{"compound": "Co2Si", "space_group": "Fm-3m", "system": "no spin", "method": "r2SCAN", "remark": "doubtful: it includes the strain energy of another functional's geometry", "energy relative to the ferromagnetic start [meV per Co atom]": 5.94}
{"compound": "Cd1 Co1 F4", "space_group": "Cmmm", "system": "non-spin-polarized", "method": "revPBE+U", "remark": "doubtful: it includes the strain energy of another functional's geometry", "energy relative to the ferromagnetic start [meV per Co atom]": 2649}